| crystal | symmetry | case | functional | result |
|---|---|---|---|---|
| ThCr2Si2-type BaRu2As2 | I4/mmm | (101)-oriented surface, 4.0 Å film | DFT (r2SCAN) | calculated direct gap Eg,dir 0.215 eV |
| C2 Li3 Na1 O6 | C2/m | - | DFT (PBEsol) | ρ 2.191 g cm⁻³; mean nearest-neighbor separation 1.554 Å; lattice parameter a 9.216 Å; lattice constant b 4.875 Å; c-axis length 5.577 Å; conventional unit cell angle β 97.63 deg |